rev-vdW-DF2 predicts that Sc(CH₃NCH₂)(N(CH₃)₂)2(ad) on the (111) face of Al₃Sc ending in a mixed Al–Sc layer has a shortest bond from adsorbate N to surface Sc of 2.40 Å, a longest Sc-N bond length within the adsorbate of 2.29 Å, a longest C-N bond length within the adsorbate of 1.48 Å and a Sc-C bond length within the adsorbate of 2.75 Å.
r2SCAN on r2SCAN+rVV10 geometries gives a surface O atom (bonded to Si, and to Si of the adsorbate; level with the adsorbate-free surface's top heavy atom) beside the adsorbed product of the step O-H* + SiH2(NEt2)2 → O-SiH2(NEt2)* + HNEt2 on α-cristobalite SiO2(101) with 4.9 single silanols per nm² (coverage 0.61 per nm²) (remark: the product may have lower forms) a Bader charge of O (ground state) of -1.63 e and a Bader charge of O (with the core hole, counting its charge) of -0.91 e.
HSE06 predicts that interstitial Ta in tetragonal PbTiO3 (space group P4mm) (remark: a lower state may be missing; spin-orbit coupling matters here, and is left out; a less sure level; less sure for a partly filled d or f shell; an unsure finite-size correction; the host's gap is unsure; the guest may have taken a host atom's site; this method missed its lab check) has a transition level above valence band (+5/+4) of 1.84 eV and a transition level below conduction band (+5/+4) of 1.30 eV.
unimolecular rate theory on CCSD(T)//PBE0-D3(BJ) gives gaseous SiCl(CH3)3 (10 Pa in 100 Pa of N2) (remark: the same calculation in ωB97M-V missed its lab check on main-group rates; faster routes may be missing) a log10 of the total one-step unimolecular decomposition rate in s⁻¹ (100 °C) of -30.1, a log10 of the total one-step unimolecular decomposition rate in s⁻¹ (200 °C) of -20.8, a log10 of the total one-step unimolecular decomposition rate in s⁻¹ (300 °C) of -14.8, a log10 of the total one-step unimolecular decomposition rate in s⁻¹ (400 °C) of -10.4 and a temperature at which the total one-step unimolecular decomposition rate reaches 0.01 s⁻¹ of 690 °C.
r2SCAN+rVV10 predicts that an isolated slab with 8 metal-atom layers built from bulk P42/nmc HfO₂ in the (112) orientation (indexed in a 3.6 × 3.6 × 5.2 Å basis, double-sided H₂O adsorption, 3 per side per 36 Å² cell) (remark: not checked against measurements; it may have no barrier to the lower form; only metastable) has a surface stress along the cell's 5.04 Å edge (positive if tensile) of -1.80 N/m, a surface stress perpendicular to the cell's 5.04 Å edge (positive if tensile) of 1.05 N/m and a magnitude of the shear surface stress along the cell's 5.04 Å edge of 0.67 N/m.
r²SCAN predicts that C on O's site next to interstitial H in α-Al2O3 (space group R-3c) (in its lowest form at each charge) (remark: not checked against measurements) has a relaxation volume (charge -1, Fermi level at the valence band top) of 8.1 Å³, a relaxation volume (charge -1, Fermi level at the conduction band bottom) of 0.1 Å³, a slope of the formation energy with tensile biaxial strain in the (001) plane (charge -1, Fermi level at the valence band top) of -268 meV/%, a slope of the formation energy with tensile strain under uniaxial stress along [100] (charge -1, Fermi level at the valence band top, minimum over orientations) of -99 meV/% and a slope of the formation energy with tensile strain under uniaxial stress along [100] (charge -1, Fermi level at the valence band top, maximum over orientations) of -89 meV/%.
LAK ΔSCF on r2SCAN geometries predicts that the O atom (of those within 4 Å) whose 1s level changes most at an O vacancy (charge +2) in amorphous In-Zn mixed oxide with a molar In-to-Zn ratio of 1:3 (remark: not checked against measurements; a learned potential made the glass; without the cell's charged background, about 0.2 eV higher per unit of positive charge; some sites include a lasting rearrangement of the glass) has a core-level O 1s binding-energy shift (relative to its element's mean in the defect-free film, mean over 16 sites) of 0.24 eV, a core-level O 1s binding-energy shift (relative to its element's mean in the defect-free film, lowest of 16 sites) of -0.59 eV, a core-level O 1s binding-energy shift (relative to its element's mean in the defect-free film, highest of 16 sites) of 0.90 eV, a core-level O 1s binding-energy shift (relative to its element's mean in the defect-free film, mean over the 4 sites where it's bonded to 2 In and 2 Zn) of 0.24 eV, a core-level O 1s binding-energy shift (relative to its element's mean in the defect-free film, mean over the 6 sites where it's bonded to 1 In and 3 Zn) of 0.34 eV and a core-level O 1s binding-energy shift (relative to its element's mean in the defect-free film, mean over the 3 sites where it's bonded to 4 Zn) of 0.33 eV.
ωB97M-V//ωB97X-D3(BJ) gives gaseous Rh(CO)(PMe3) (name: carbonyl(trimethylphosphine)rhodium) a Rh 4d share of the orbital emptied by vertical ionization of 54 %, a Rh 5s share of the orbital emptied by vertical ionization of 36 %, a P 3p share of the orbital emptied by vertical ionization of 4 % and a root-mean-square radius of the orbital emptied by vertical ionization of 1.6 Å.
r²SCAN gives an extra Mo atom in amorphous fluorosilicate glass (SiOF) with 7% F (in charge state +1, mean value across supercells) (remark: the glass is a bond-switching model) a Bader charge of Mo (at the transition state of migration) of 0.90 e, a net spin moment (at the transition state of migration) of 5 μB, a distance from Mo to its nearest atom (at the transition state of migration) of 2.26 Å and a strain energy of the glass (at the transition state of migration) of 0.55 eV.
PBEsol predicts that monoclinic P21/c ZrO₂ with 6.25% cation-site Gd doping and 1.56% of O sites vacant for charge compensation (Zr₃₀Gd₂O₆₃ SQS supercell, one configuration, matched to the polar phase's (001) plane at +3% biaxial strain, own lowest-energy orientation) (remark: not checked against measurements) has an energy relative to the polar Pca21 film of -103.5 meV per formula unit.
PBEsol gives a single Ru adatom at an A step (with a square microfacet), with Al in every third site of its edge, of Ru(0001) (remark: the same calculation in r2SCAN+rVV10 missed its lab check on barriers; the added element's arrangement is assumed) a hopping barrier on the upper terrace of 0.795 eV, a hopping barrier along the step's foot of 1.563 eV, a barrier for descending the step by a hop, from its upper edge of 1.068 eV, a Ehrlich-Schwoebel barrier by a hop (descent saddle less terrace saddle) of 0.489 eV, a barrier for descending the step by exchange, from its upper edge of 0.496 eV and a Ehrlich-Schwoebel barrier by exchange (descent saddle less terrace saddle) of -0.083 eV.
r2SCAN+rVV10//rev-vdW-DF2 gives the reaction of adsorbed Si₃H₈ with adsorbed Cl to give adsorbed SiH₃SiH₂SiH₂ and HCl on the Si-terminated hexagonal MoSi₂(101̄1) surface (remark: not checked against measurements; a bond is so stretched that an adsorbate may be little more than its pieces) a reaction energy (each species adsorbed separately) of 0.26 eV.
BEEF-vdW on rescaled rev-vdW-DF2 geometries predicts that Si substituted for one Ta atom 3.3 Å beneath the N-terminated (101̄1) surface of ε-TaN (remark: the same calculation in rev-vdW-DF2 missed its lab check on pure metals) has a substitution energy (Si taken from solid Si, Ta returned to solid Ta) of 2.56 eV.
RPBE//rev-vdW-DF2 gives dissociation of adsorbed CH₃CHC into adsorbed CH₂CHC and an adsorbed H atom on Si-terminated PtSi(011) (axes b < a < c) (remark: the surface itself rearranges) an activation barrier from the adsorbed reactant of 1.29 eV.
rev-vdW-DF2//r2SCAN+rVV10 predicts that the etch reaction CoCl2(s) + Hhfac(g) → CoCl(hfac)(g) + HCl(g) of solid CoCl₂ (space group R-3m) (remark: only r2SCAN+rVV10 has a lab check's verdict) has an overall reaction energy per atom removed of 1.59 eV.
CCSD(T)//PBE0-D3(BJ) gives the gas-phase reaction Mo(CO)5(SMe2) → Mo(CO)5 + Me2S a bond dissociation enthalpy at 298 K of 140.1 kJ/mol.
ωB97M-V//r2SCAN+rVV10 gives the etch step (*Si)2SiCl2 + HCl(g) → (*Si)SiCl3 + *SiH (HCl breaking the Si-Si back bond; once the site has reacted with 1 HCl) on Si(111) terminated with one Cl per outermost Si atom (1.15 nm² surface cell) (remark: not checked against measurements; includes the strain of a crowded layer) an adsorption energy before reaction (negative if bound) of -0.15 eV and a reaction energy (from the separated reactants to the product) of -0.01 eV.
rev-vdW-DF2 predicts that (dimethylamino)trimethylsilane adsorbed on clean Cu(100) (0.99 intact molecules per nm²) has a shortest bond from adsorbate N to surface Cu of 2.34 Å.
r²SCAN predicts that the nearest metal to an H on metal at interstitial H (charge -1) in amorphous oxide with a metal composition of In:Ga:Zn = 4:2:3 (remark: such values missed their lab check, which had only other elements; a learned potential made the glass; some sites include a lasting rearrangement of the glass; most sites probably have a lower form) has a size of the quadrupole coupling C_Q of ¹¹⁵In (mean over 14 sites where that is In) of 240 MHz, a size of the quadrupole coupling C_Q of ¹¹⁵In (lowest of 14 sites where that is In) of 86 MHz, a size of the quadrupole coupling C_Q of ¹¹⁵In (highest of 14 sites where that is In) of 432 MHz, a scatter (1σ) of the size of the quadrupole coupling C_Q of ¹¹⁵In (over 14 sites where that is In) of 101 MHz, a size of the quadrupole coupling C_Q of ¹¹⁵In (mean over the 6 sites where it's bonded to 4 O and 1 H) of 301 MHz and a size of the quadrupole coupling C_Q of ¹¹⁵In (mean over the 8 sites where it's bonded to 5 O and 1 H) of 195 MHz.
r²SCAN gives the CsCl-type RhAl(110) / about 10 Å of melt-quenched TaN / CsCl-type RhAl(110) junction (mean of 3 small samples, listed from the bottom up, close-packed rows parallel) (remark: this method missed its lab check; a learned potential made the glass) a rigid work of separation (at the weakest rigid cut) of 3.03 J/m² and a relaxed work of separation (at the weakest rigid cut) of 1.83 J/m².
PBEsol + transition-state theory with r2SCAN vibrations predicts that Al₃Cu₂ (space group No. 164) (0.2 atomic percent excess aluminum) (remark: the same calculation in r2SCAN missed its lab check on diffusion in compounds; a lower path may exist) has a Arrhenius activation energy at 300 °C of the net-transport (not tracer) diffusivity of Cu (in the basal plane) of 1.29 eV, a log10 of the net-transport (not tracer) diffusivity of Cu in cm²/s at 100 °C (in the basal plane) of -18.7, a log10 of the net-transport (not tracer) diffusivity of Cu in cm²/s at 300 °C (in the basal plane) of -12.9 and a log10 of the net-transport (not tracer) diffusivity of Cu in cm²/s at 400 °C (in the basal plane) of -11.2.
PBEsol on rescaled r2SCAN geometries gives a free-standing 0.43 nm diameter [100] nanowire of RhSi (space group Pnma) (6 atoms per repeat, as Rh3Si3, 300 K, current along the wire) (remark: not checked against measurements; partly reconstructed from the ideal cut) a ballistic conductance of 1.00 G₀, a ballistic conductance per cross-sectional area of 0.528 ×10¹⁵ S/m², a ratio to the bulk's ballistic conductance per area of 4.42 and a ratio to the bulk's conductivity (at the same constant relaxation time) of 11.5.
harmonic transition-state theory on r2SCAN+rVV10//rev-vdW-DF2 gives the reaction CH3N* → CH2N* + H* on Al-terminated γ-TiAl(110) (remark: the same calculation in rev-vdW-DF2 missed its lab check on barriers; the slab's lower magnetic state isn't used) a log10 of the forward rate constant in s⁻¹ (200 °C) of 2.0, a log10 of the forward rate constant in s⁻¹ (300 °C) of 3.7, a log10 of the forward rate constant in s⁻¹ (400 °C) of 5.0 and a log10 of the backward rate constant in s⁻¹ (300 °C, per site at unit coverages) of 2.3.
scalar-relativistic PBE0 gives the isolated neutral C–S diatomic system (collision: head-on, energy: CM frame, electronic state: lowest found) (remark: not checked against measurements) a distance of closest approach (at 1000 eV) of 0.3021 Å.